Computed values

| formula | symmetry | method | result |
|---|---|---|---|
| RbNaPbF6 | P312 | r2SCAN shifted to the HSE06 gap | n(0) 1.42; ε_∞ 2.01; 589 nm refractive index 1.43; long-wavelength refractive-index anisotropy 0.011; Δn(589 nm) 0.012; constringence 49 |
| potassium iron niobium selenide (KFeNbSe3) | P21/m | r2SCAN shifted to the HSE06 gap | n(0) 3.53; ε_∞ 12.4; 589 nm refractive index 2.84; long-wavelength refractive-index anisotropy 1.388; Δn(589 nm) 0.361; E_onset (direct absorption, α = 1/μm) 0.74 eV |
| KIF6 (potassium hexafluoroiodate(V)) | R-3 | r2SCAN shifted to the HSE06 gap | n(0) 1.68; ε_∞ 2.81; 589 nm refractive index 1.72; long-wavelength refractive-index anisotropy 0.024; Δn(589 nm) 0.019; constringence 25 |
| C17H19N | P-1 | r2SCAN+rVV10 shifted to the HSE06 gap | n(0) 1.73; ε_∞ 3.00; 589 nm refractive index 1.77; long-wavelength refractive-index anisotropy 0.185; Δn(589 nm) 0.204; constringence 30 |
| NiMgSi2O6 | C2/c | r2SCAN+U shifted to the HSE06 gap | n(0) 1.70; ε_∞ 2.91; 589 nm refractive index 1.72; long-wavelength refractive-index anisotropy 0.018; Δn(589 nm) 0.020; constringence 68 |
| Mn2Si(P2O7)2 | C2/c | r2SCAN+U shifted to the HSE06 gap | n(0) 1.60; ε_∞ 2.56; 589 nm refractive index 1.61; long-wavelength refractive-index anisotropy 0.028; Δn(589 nm) 0.029; constringence 75 |
| barium rhodium fluoride (BaRh2F12) | P-1 | r2SCAN+rVV10 shifted to the HSE06 gap | n(0) 1.99; ε_∞ 3.96; 589 nm refractive index 3.12; long-wavelength refractive-index anisotropy 0.121; Δn(589 nm) 0.536; E_onset (direct absorption, α = 1/μm) 2.03 eV |
| Gd2Zr2O5Se2 | I4/mmm | r2SCAN shifted to the HSE06 gap | n(0) 2.31; ε_∞ 5.34; 589 nm refractive index 2.42; long-wavelength refractive-index anisotropy 0.008; Δn(589 nm) 0.021; E_onset (direct absorption, α = 1/μm) 3.03 eV |
| C10H18N2O7Zn | P-1 | r2SCAN+rVV10 shifted to the HSE06 gap | n(0) 1.66; ε_∞ 2.77; 589 nm refractive index 1.69; long-wavelength refractive-index anisotropy 0.244; Δn(589 nm) 0.273; constringence 29 |
| C12H8CoN2O6 | C2/c | r2SCAN+rVV10 shifted to the HSE06 gap | n(0) 1.94; ε_∞ 3.75; 589 nm refractive index 2.11; long-wavelength refractive-index anisotropy 0.353; Δn(589 nm) 0.523; E_onset (direct absorption, α = 1/μm) 2.59 eV |
| bismuth hafnium zirconium oxide (BiHfZrO6) | Cmm2 | r2SCAN shifted to the HSE06 gap | n(0) 2.25; ε_∞ 5.05; 589 nm refractive index 2.35; long-wavelength refractive-index anisotropy 0.171; Δn(589 nm) 0.230; E_onset (direct absorption, α = 1/μm) 1.70 eV |
| sodium magnesium cobalt hydride (NaMgCoH6) | F-43m | r2SCAN shifted to the HSE06 gap | n(0) 1.92; ε_∞ 3.69; 589 nm refractive index 1.96; constringence 35; E_onset (direct absorption, α = 1/μm) 5.19 eV; calculated absorption onset energy minus bandgap 0.74 eV |
| potassium iridium hydride (K3Ir2H9) | P63/mmc | r2SCAN shifted to the HSE06 gap | n(0) 1.81; ε_∞ 3.27; 589 nm refractive index 1.85; long-wavelength refractive-index anisotropy 0.184; Δn(589 nm) 0.206; constringence 24 |
| thallium cadmium tin telluride (Tl2CdSnTe4) | I-42m | r2SCAN+rVV10 shifted to the HSE06 gap | n(0) 3.42; ε_∞ 11.7; 589 nm refractive index 4.32; long-wavelength refractive-index anisotropy 0.162; Δn(589 nm) 1.011; E_onset (direct absorption, α = 1/μm) 1.40 eV |
| CrTaO4 (chromium(III) tantalate) | I41md | r2SCAN+U shifted to the HSE06 gap | n(0) 2.20; ε_∞ 4.82; 589 nm refractive index 2.26; long-wavelength refractive-index anisotropy 0.106; Δn(589 nm) 0.111; constringence 28 |
| LiBa2NpO6 | C2/m | r2SCAN shifted to the HSE06 gap + SOC | n(0) 2.04; ε_∞ 4.17; 589 nm refractive index 2.11; long-wavelength refractive-index anisotropy 0.005; Δn(589 nm) 0.005; E_onset (direct absorption, α = 1/μm) 2.67 eV |